Task: estimate the r2SCAN meta-GGA result for Fe on Ta's site in Aurivillius-phase SrBi2Ta2O9 [Cmc21] (remark: this charge state isn't settled).
Answer: net atomic charge of Fe from Bader analysis, defect charge state +3 1.92 e and net atomic charge of Fe from Bader analysis, defect charge state +2 1.87 e